Relaxed structures from a DFT study of interstitial H at the Ga core of the 30° Shockley partial in GaSb (F-43m)

They can include metastable forms and reference structures, such as a clean host or a free molecule. Learned potentials proposed many of the starting structures, and made any amorphous part.

The defect in the perfect supercell (Ga288HSb288, charge -1), relaxed in r2SCAN:
577
Lattice="22.5373 -21.2484 0 22.5373 21.2484 0 0 0 17.3492" pbc="T T T"
Ga 22.532 -21.246 0
Sb 22.534 -18.59 0
Ga 25.038 -17.703 -0.001
Sb 17.524 -15.049 0
Sb 25.04 -15.047 0
Ga 20.028 -14.164 0
Sb 12.517 -11.506 0
Sb 20.027 -11.508 0.001
Ga 15.021 -10.621 0
Ga 22.53 -10.622 0.002
Sb 15.022 -7.965 0
Sb 22.529 -7.966 0.003
Ga 10.014 -7.078 -0.001
Ga 17.527 -7.082 -0.001
Ga 25.033 -7.082 0.003
Ga 32.545 -7.048 0.022
Sb 10.015 -4.422 -0.001
Sb 17.529 -4.426 -0.001
Sb 25.047 -4.424 -0.001
Ga 5.005 -3.537 0
Ga 12.519 -3.536 -0.001
Ga 20.034 -3.54 -0.001
Sb 5.006 -0.882 0
Sb 12.519 -0.881 -0.001
Sb 20.035 -0.884 -0.001
Sb 27.547 -0.88 0.001
Sb 42.566 -0.883 -0.001
Ga 7.51 0.004 0
Ga 15.025 0.002 -0.001
Ga 22.54 0.001 -0.001
Sb 7.511 2.659 0
Sb 15.025 2.657 -0.001
Sb 22.538 2.657 -0.001
Sb 30.049 2.657 -0.001
Sb 37.557 2.657 -0.001
Ga 10.015 3.547 0
Ga 17.529 3.544 0
Ga 25.043 3.543 -0.001
Ga 32.551 3.545 -0.001
Ga 40.06 3.542 0
Sb 10.017 6.201 -0.002
Sb 17.529 6.199 -0.001
Sb 25.041 6.2 -0.001
Sb 32.551 6.201 0
Ga 12.531 7.061 0.017
Ga 20.032 7.085 -0.001
Ga 27.544 7.088 -0.001
Ga 35.055 7.086 -0.001
Sb 12.536 9.703 0.023
Sb 20.033 9.742 -0.001
Sb 27.544 9.743 -0.001
Ga 15.023 10.623 0.006
Ga 22.536 10.628 -0.001
Ga 30.048 10.629 -0.001
Sb 15.033 13.283 0.003
Sb 22.536 13.284 -0.001
Sb 30.048 13.285 -0.001
Ga 17.533 14.166 0.005
Ga 25.039 14.17 -0.001
Sb 25.039 16.825 -0.001
Ga 20.024 17.708 -0.001
Ga 21.28 -17.705 2.168
Sb 21.282 -15.048 2.168
Sb 28.798 -15.045 2.167
Ga 16.272 -14.164 2.169
Ga 23.787 -14.162 2.168
Sb 16.272 -11.507 2.169
Sb 23.787 -11.506 2.169
Sb 31.303 -11.504 2.168
Ga 11.265 -10.62 2.168
Ga 18.776 -10.622 2.17
Ga 26.293 -10.62 2.167
Sb 11.266 -7.965 2.168
Sb 18.776 -7.966 2.17
Sb 26.294 -7.964 2.168
Sb 33.804 -7.965 2.171
Ga 13.769 -7.079 2.168
Ga 21.28 -7.08 2.171
Ga 28.802 -7.08 2.163
Ga 36.308 -7.079 2.167
Sb 6.258 -4.423 2.168
Sb 13.771 -4.424 2.168
Sb 21.286 -4.424 2.169
Sb 28.799 -4.422 2.166
Sb 36.305 -4.424 2.166
Ga 8.762 -3.537 2.168
Ga 16.277 -3.542 2.167
Ga 23.793 -3.541 2.167
Ga 31.306 -3.537 2.16
Ga 38.808 -3.542 2.167
Sb 1.249 -0.882 2.168
Sb 8.763 -0.882 2.169
Sb 16.278 -0.887 2.166
Sb 23.791 -0.884 2.168
Sb 31.298 -0.88 2.168
Sb 38.809 -0.885 2.167
Ga 3.753 0.005 2.168
Ga 11.267 0.004 2.169
Ga 18.782 0.001 2.168
Ga 26.296 0.003 2.168
Ga 33.804 -0.001 2.164
Ga 41.312 0.001 2.168
Sb 3.754 2.661 2.168
Sb 11.268 2.658 2.169
Sb 18.782 2.656 2.167
Sb 26.293 2.659 2.169
Sb 33.802 2.657 2.168
Sb 41.314 2.657 2.168
Ga 6.259 3.548 2.168
Ga 13.777 3.531 2.175
Ga 21.287 3.542 2.167
Ga 28.798 3.545 2.166
Ga 36.305 3.542 2.168
Sb 13.781 6.181 2.18
Sb 21.286 6.198 2.167
Sb 28.795 6.202 2.168
Sb 36.306 6.199 2.169
Ga 8.767 7.09 2.167
Ga 16.279 7.084 2.17
Ga 23.79 7.086 2.167
Ga 31.299 7.087 2.168
Sb 16.282 9.741 2.171
Sb 23.79 9.742 2.167
Sb 31.299 9.743 2.168
Ga 11.275 10.624 2.166
Ga 18.785 10.626 2.171
Ga 26.293 10.629 2.168
Sb 18.786 13.282 2.172
Sb 26.293 13.284 2.167
Ga 21.287 14.169 2.17
Ga 28.796 14.17 2.168
Sb 21.282 16.825 2.167
Ga 23.785 17.711 2.168
Ga 22.532 -21.245 4.337
Sb 22.534 -18.589 4.337
Ga 25.038 -17.702 4.337
Sb 17.525 -15.049 4.337
Sb 25.04 -15.047 4.337
Ga 20.029 -14.164 4.337
Ga 27.546 -14.16 4.337
Sb 12.516 -11.507 4.337
Sb 20.03 -11.508 4.337
Sb 27.545 -11.505 4.337
Ga 15.02 -10.621 4.337
Ga 22.534 -10.621 4.337
Ga 30.052 -10.619 4.338
Sb 15.02 -7.965 4.337
Sb 22.536 -7.965 4.338
Sb 30.049 -7.963 4.337
Ga 10.014 -7.079 4.337
Ga 17.524 -7.08 4.337
Ga 25.043 -7.081 4.338
Ga 32.558 -7.084 4.337
Sb 10.014 -4.424 4.337
Sb 17.528 -4.425 4.337
Sb 25.043 -4.424 4.337
Sb 32.549 -4.425 4.337
Sb 40.062 -4.425 4.337
Ga 5.005 -3.536 4.337
Ga 12.519 -3.539 4.337
Ga 20.034 -3.54 4.338
Ga 27.55 -3.543 4.337
Ga 35.054 -3.543 4.337
Sb 5.006 -0.881 4.337
Sb 12.52 -0.884 4.337
Sb 20.033 -0.884 4.337
Sb 27.546 -0.885 4.337
Sb 35.053 -0.885 4.337
Sb 42.566 -0.883 4.337
Ga 7.51 0.006 4.337
Ga 15.028 -0.009 4.337
Ga 22.539 0.001 4.337
Ga 30.049 0.005 4.337
Ga 37.556 -0.002 4.337
Sb 15.032 2.642 4.338
Sb 7.511 2.661 4.337
Sb 22.538 2.657 4.337
Sb 30.046 2.661 4.337
Sb 37.557 2.656 4.337
Ga 10.017 3.546 4.337
Ga 17.532 3.541 4.337
Ga 25.042 3.545 4.337
Ga 32.551 3.542 4.337
Ga 40.061 3.542 4.337
Sb 10.016 6.201 4.337
Sb 17.533 6.197 4.337
Sb 25.041 6.201 4.337
Sb 32.55 6.2 4.337
Ga 12.521 7.085 4.338
Ga 20.036 7.083 4.337
Ga 27.544 7.087 4.337
Ga 35.054 7.085 4.337
Sb 12.52 9.742 4.337
Sb 20.039 9.739 4.337
Sb 27.544 9.743 4.337
Ga 15.025 10.626 4.337
Ga 22.54 10.627 4.337
Ga 30.047 10.629 4.337
Sb 15.023 13.282 4.337
Sb 22.542 13.283 4.337
Sb 30.047 13.284 4.337
Ga 17.527 14.167 4.337
Ga 25.043 14.17 4.337
Sb 25.039 16.826 4.337
Ga 20.028 17.708 4.337
Ga 21.281 -17.704 6.506
Sb 21.282 -15.048 6.505
Sb 28.797 -15.045 6.507
Ga 16.272 -14.164 6.505
Ga 23.787 -14.162 6.506
Sb 16.272 -11.507 6.505
Sb 23.787 -11.506 6.505
Sb 31.302 -11.504 6.507
Ga 11.265 -10.62 6.506
Ga 18.776 -10.622 6.504
Ga 26.293 -10.62 6.507
Sb 11.266 -7.964 6.506
Sb 18.776 -7.966 6.505
Sb 26.294 -7.964 6.507
Sb 33.804 -7.965 6.504
Ga 13.769 -7.079 6.506
Ga 21.28 -7.08 6.504
Ga 28.802 -7.08 6.511
Ga 36.309 -7.08 6.506
Sb 6.258 -4.423 6.505
Sb 13.771 -4.424 6.506
Sb 21.286 -4.424 6.506
Sb 28.8 -4.422 6.508
Sb 36.305 -4.424 6.508
Ga 8.762 -3.537 6.505
Ga 16.277 -3.542 6.507
Ga 23.793 -3.541 6.508
Ga 31.306 -3.537 6.513
Ga 38.808 -3.542 6.507
Sb 1.249 -0.882 6.506
Sb 8.763 -0.882 6.505
Sb 16.278 -0.887 6.509
Sb 23.791 -0.884 6.506
Sb 31.298 -0.88 6.505
Sb 38.809 -0.885 6.507
Ga 3.753 0.005 6.505
Ga 11.267 0.004 6.506
Ga 18.782 0.001 6.507
Ga 26.296 0.003 6.505
Ga 33.804 -0.001 6.509
Ga 41.312 0.001 6.506
Sb 3.754 2.661 6.506
Sb 11.268 2.658 6.506
Sb 18.782 2.657 6.507
Sb 26.293 2.659 6.505
Sb 33.802 2.657 6.506
Sb 41.314 2.658 6.506
Ga 6.259 3.548 6.506
Ga 13.777 3.531 6.5
Ga 21.287 3.542 6.506
Ga 28.798 3.545 6.507
Ga 36.305 3.542 6.506
Sb 13.78 6.182 6.495
Sb 21.286 6.198 6.507
Sb 28.795 6.202 6.506
Sb 36.306 6.199 6.505
Ga 8.766 7.089 6.507
Ga 16.279 7.084 6.504
Ga 23.79 7.085 6.506
Ga 31.299 7.087 6.505
Sb 16.282 9.741 6.503
Sb 23.79 9.742 6.506
Sb 31.299 9.743 6.505
Ga 11.274 10.624 6.508
Ga 18.785 10.626 6.503
Ga 26.293 10.629 6.506
Sb 18.786 13.282 6.502
Sb 26.293 13.284 6.506
Ga 21.287 14.169 6.503
Ga 28.796 14.17 6.506
Sb 21.282 16.825 6.506
Ga 23.785 17.711 6.506
Sb 12.536 9.703 8.65
Ga 22.532 -21.246 8.674
Sb 22.534 -18.59 8.674
Ga 25.038 -17.703 8.675
Sb 17.524 -15.049 8.674
Sb 25.04 -15.047 8.674
Ga 20.028 -14.164 8.674
Ga 27.544 -14.159 8.677
Sb 12.518 -11.506 8.674
Sb 20.027 -11.508 8.673
Sb 27.544 -11.503 8.676
Ga 15.021 -10.621 8.674
Ga 22.53 -10.622 8.672
Ga 30.054 -10.628 8.683
Sb 15.022 -7.965 8.675
Sb 22.529 -7.966 8.672
Sb 30.05 -7.968 8.678
Ga 10.014 -7.078 8.675
Ga 17.527 -7.082 8.675
Ga 25.033 -7.082 8.672
Ga 32.545 -7.048 8.653
Sb 10.015 -4.422 8.675
Sb 17.529 -4.426 8.676
Sb 25.047 -4.424 8.676
Sb 32.535 -4.398 8.699
Sb 40.059 -4.425 8.678
Ga 5.005 -3.537 8.674
Ga 12.519 -3.537 8.675
Ga 20.034 -3.54 8.675
Ga 27.555 -3.536 8.682
Ga 35.051 -3.55 8.682
Sb 5.006 -0.882 8.674
Sb 12.519 -0.881 8.675
Sb 20.034 -0.884 8.675
Sb 27.547 -0.88 8.673
Sb 35.051 -0.888 8.679
Sb 42.566 -0.883 8.675
Ga 7.51 0.004 8.674
Ga 15.025 0.002 8.676
Ga 22.54 0.001 8.676
Ga 30.055 -0.001 8.684
Ga 37.553 -0.001 8.676
Sb 7.511 2.659 8.674
Sb 15.025 2.656 8.676
Sb 22.538 2.657 8.675
Sb 30.049 2.657 8.675
Sb 37.557 2.657 8.674
Ga 10.015 3.547 8.675
Ga 17.529 3.544 8.675
Ga 25.043 3.543 8.675
Ga 32.551 3.545 8.675
Ga 40.06 3.542 8.674
Sb 10.016 6.201 8.676
Sb 17.529 6.199 8.675
Sb 25.041 6.2 8.675
Sb 32.551 6.201 8.674
Ga 12.531 7.061 8.659
Ga 20.032 7.085 8.674
Ga 27.544 7.087 8.675
Ga 35.055 7.086 8.674
Sb 20.034 9.742 8.674
Sb 27.544 9.743 8.675
Ga 15.024 10.624 8.669
Ga 22.536 10.628 8.674
Ga 30.048 10.629 8.675
Sb 15.033 13.283 8.67
Sb 22.536 13.284 8.675
Sb 30.048 13.285 8.675
Ga 17.533 14.166 8.669
Ga 25.039 14.17 8.674
Sb 25.039 16.825 8.674
Ga 20.025 17.708 8.675
Sb 33.86 -7.968 10.749
Ga 21.28 -17.704 10.842
Sb 21.281 -15.049 10.842
Sb 28.797 -15.047 10.845
Ga 16.273 -14.162 10.843
Ga 23.785 -14.162 10.842
Sb 16.274 -11.506 10.843
Sb 23.782 -11.506 10.84
Ga 11.266 -10.62 10.843
Ga 18.778 -10.622 10.843
Ga 26.286 -10.623 10.846
Sb 11.267 -7.964 10.843
Sb 18.779 -7.966 10.844
Sb 26.284 -7.964 10.837
Ga 13.771 -7.079 10.843
Ga 21.283 -7.081 10.844
Ga 28.778 -7.049 10.824
Ga 36.335 -7.05 10.836
Sb 6.258 -4.422 10.843
Sb 13.772 -4.423 10.843
Sb 21.287 -4.425 10.843
Sb 28.827 -4.398 10.841
Ga 8.762 -3.535 10.843
Ga 16.277 -3.54 10.844
Ga 23.793 -3.541 10.844
Ga 38.798 -3.537 10.845
Sb 1.248 -0.883 10.843
Sb 8.763 -0.88 10.843
Sb 16.277 -0.884 10.844
Sb 23.793 -0.884 10.844
Sb 31.303 -0.892 10.847
Sb 38.81 -0.88 10.844
Ga 3.752 0.004 10.842
Ga 11.267 0.008 10.844
Ga 18.782 0.002 10.844
Ga 26.299 0 10.846
Ga 41.311 0.003 10.843
Sb 3.754 2.659 10.843
Sb 11.267 2.663 10.845
Sb 18.781 2.658 10.844
Sb 26.294 2.658 10.843
Sb 33.804 2.66 10.842
Sb 41.314 2.659 10.843
Ga 6.259 3.548 10.842
Ga 13.773 3.546 10.844
Ga 21.286 3.544 10.843
Ga 28.799 3.546 10.843
Ga 36.306 3.545 10.844
Sb 13.771 6.199 10.845
Sb 21.285 6.2 10.843
Sb 28.796 6.202 10.842
Sb 36.307 6.201 10.843
Ga 8.763 7.106 10.841
Ga 16.274 7.088 10.842
Ga 23.788 7.086 10.843
Ga 31.3 7.087 10.843
Sb 16.275 9.744 10.842
Sb 23.789 9.742 10.843
Sb 31.3 9.743 10.843
Ga 11.293 10.631 10.801
Ga 18.778 10.628 10.842
Ga 26.292 10.629 10.843
Sb 18.779 13.284 10.844
Sb 26.292 13.285 10.843
Ga 21.281 14.168 10.843
Ga 28.796 14.171 10.843
Sb 21.281 16.824 10.843
Ga 23.784 17.71 10.843
Sb 31.306 -11.491 10.852
Sb 36.293 -4.399 10.87
Ga 33.799 0.004 10.85
Ga 31.365 -3.552 10.955
Sb 22.527 -18.597 13.011
Ga 25.029 -17.716 13.012
Sb 25.024 -15.065 13.012
Sb 17.526 -15.048 13.011
Ga 20.029 -14.163 13.011
Ga 27.524 -14.186 13.012
Sb 12.518 -11.506 13.012
Sb 20.03 -11.507 13.012
Sb 27.511 -11.544 13.011
Ga 15.022 -10.621 13.012
Ga 22.534 -10.622 13.012
Ga 30 -10.618 13.012
H 32.544 -9.708 13.012
Ga 32.552 -8.097 13.012
Sb 15.022 -7.965 13.012
Sb 22.536 -7.966 13.012
Sb 29.936 -7.968 13.012
Ga 10.014 -7.077 13.012
Ga 17.527 -7.081 13.012
Ga 25.041 -7.079 13.012
Sb 32.551 -4.699 13.011
Sb 10.015 -4.422 13.012
Sb 17.529 -4.425 13.012
Sb 25.046 -4.423 13.012
Sb 40.058 -4.423 13.011
Ga 34.925 -3.555 13.012
Ga 5.005 -3.536 13.011
Ga 12.519 -3.536 13.012
Ga 20.035 -3.54 13.012
Ga 27.556 -3.549 13.012
Sb 5.007 -0.88 13.012
Sb 12.52 -0.881 13.012
Sb 20.035 -0.884 13.012
Sb 27.552 -0.887 13.011
Sb 35.05 -0.894 13.011
Sb 42.563 -0.886 13.011
Ga 7.511 0.008 13.012
Ga 15.025 0.002 13.012
Ga 22.54 0.001 13.012
Ga 30.058 0.005 13.011
Ga 37.546 -0.002 13.011
Ga 45.066 -0.003 13.011
Sb 7.512 2.664 13.012
Sb 15.025 2.656 13.012
Sb 22.538 2.658 13.012
Sb 30.048 2.661 13.011
Sb 37.558 2.657 13.011
Ga 17.528 3.546 13.012
Ga 25.043 3.544 13.011
Ga 32.552 3.545 13.011
Ga 40.059 3.544 13.011
Ga 10.015 3.559 13.012
Sb 10.015 6.213 13.012
Sb 17.526 6.201 13.012
Sb 25.041 6.201 13.011
Sb 32.552 6.201 13.011
Ga 12.522 7.105 13.012
Ga 20.031 7.086 13.011
Ga 27.545 7.087 13.011
Ga 35.055 7.087 13.011
Sb 20.031 9.742 13.011
Sb 27.544 9.743 13.011
Sb 12.512 9.757 13.011
Ga 15.017 10.621 13.012
Ga 22.535 10.628 13.011
Ga 30.048 10.629 13.011
Sb 15.02 13.28 13.011
Sb 22.536 13.284 13.011
Sb 30.048 13.285 13.011
Ga 17.519 14.168 13.011
Ga 25.039 14.17 13.011
Sb 25.039 16.826 13.011
Ga 20.023 17.706 13.011
Ga 31.366 -3.553 15.067
Ga 21.279 -17.705 15.181
Sb 21.28 -15.049 15.181
Sb 28.798 -15.046 15.179
Ga 16.273 -14.162 15.18
Ga 23.784 -14.163 15.181
Sb 16.274 -11.506 15.18
Sb 23.782 -11.506 15.184
Sb 31.306 -11.49 15.173
Ga 11.266 -10.62 15.18
Ga 18.778 -10.622 15.18
Ga 26.287 -10.623 15.177
Sb 11.267 -7.964 15.18
Sb 18.779 -7.967 15.18
Sb 26.283 -7.964 15.187
Ga 13.771 -7.079 15.18
Ga 21.283 -7.081 15.18
Ga 36.335 -7.05 15.187
Ga 28.777 -7.049 15.2
Sb 6.258 -4.422 15.18
Sb 13.772 -4.423 15.18
Sb 21.287 -4.425 15.181
Sb 28.827 -4.398 15.182
Sb 36.293 -4.4 15.154
Ga 8.762 -3.535 15.18
Ga 16.277 -3.54 15.18
Ga 23.793 -3.541 15.18
Ga 38.797 -3.537 15.177
Sb 1.248 -0.882 15.18
Sb 8.763 -0.88 15.18
Sb 16.277 -0.884 15.18
Sb 23.793 -0.884 15.18
Sb 31.303 -0.893 15.175
Sb 38.81 -0.88 15.178
Ga 3.753 0.004 15.181
Ga 11.267 0.008 15.18
Ga 18.782 0.002 15.18
Ga 26.299 0 15.177
Ga 33.799 0.003 15.172
Ga 41.311 0.003 15.18
Sb 3.754 2.659 15.18
Sb 11.267 2.662 15.179
Sb 18.781 2.658 15.18
Sb 26.294 2.658 15.179
Sb 33.804 2.66 15.181
Sb 41.314 2.659 15.18
Ga 6.259 3.549 15.181
Ga 13.773 3.546 15.179
Ga 21.286 3.543 15.18
Ga 28.799 3.546 15.18
Ga 36.306 3.545 15.179
Sb 13.771 6.199 15.18
Sb 21.285 6.2 15.179
Sb 28.796 6.202 15.18
Sb 36.307 6.201 15.18
Ga 8.763 7.107 15.183
Ga 16.273 7.088 15.181
Ga 23.789 7.086 15.18
Ga 31.3 7.087 15.18
Sb 16.276 9.743 15.182
Sb 23.788 9.742 15.18
Sb 31.3 9.743 15.18
Ga 11.293 10.632 15.22
Ga 18.779 10.628 15.181
Ga 26.292 10.629 15.18
Sb 18.779 13.284 15.179
Sb 26.292 13.285 15.18
Ga 21.281 14.168 15.18
Ga 28.796 14.171 15.18
Sb 21.281 16.825 15.18
Ga 23.784 17.71 15.18
Sb 33.86 -7.968 15.275
Ga 27.544 -14.159 17.346
Sb 27.543 -11.504 17.347
Ga 30.053 -10.628 17.342
Sb 30.05 -7.968 17.345
Sb 32.536 -4.398 17.324
Sb 40.059 -4.425 17.345
Ga 27.555 -3.536 17.341
Ga 35.051 -3.55 17.341
Sb 35.051 -0.888 17.344
Ga 30.056 -0.002 17.339
Ga 37.553 -0.001 17.347
